| crystal | space group | system | method | remark | result |
|---|---|---|---|---|---|
| Ni$_2$Al$_2$Se$_5$ | P$\bar{3}$m1 | - | SCAN+rVV10 | not the ground state; doubtful | mean density of states in a window of roughly ±0.2 eV centred on E$_F$ 0.383 states/eV per atom |
| LiInSi$_2$O$_6$ pyroxene | - | (0 0 1)-oriented surface, 7.6 Å thick film | vdW-DF | doubtful: it includes the strain energy of another functional's geometry | surface formation energy 1.45 J/m^2 |